Mo$_2$W$_3$V$_3$ (Immm) by DFT (PBEsol) => incompressibility 269 GPa
SnNiSb (R$\bar{3}$m) by DFT (PBEsol) => incompressibility 96 GPa
LuCl$_2$Br (C2/m) by PET-MAD-S 1.6+D3(BJ) (machine-learned potential) => incompressibility 14 GPa
NiCo$_2$Nb (R$\bar{3}$m) by DFT (PBEsol) => incompressibility 245 GPa
La4Pd3PtGe4N4 (I-42m) by PET-OMat-S (machine-learned potential) => incompressibility 118 GPa
CoFeB$_2$ (Amm2) by DFT (PBEsol) => incompressibility 314 GPa